DFT results

1. GeSb2Te4 [R-3m], Li substituting for Ge, 1 in 4: DFT-PBEsol density of states within about 0.4 eV of the Fermi energy 0.424 states/eV per atom
2. ordered W0.875Mo0.125 [P-4m2]: PBE+SOC density of states within about 0.4 eV of the Fermi energy 0.435 states/eV per atom
3. (11-20)-oriented NiAs-type BiNi surface, 10.3 Å film: DFT-PBEsol density of states within about 0.4 eV of the Fermi energy 0.635 states/eV per atom
4. La2Sb [I4/mmm]: DFT (LDA) density of states within about 0.4 eV of the Fermi energy 1.129 states/eV per atom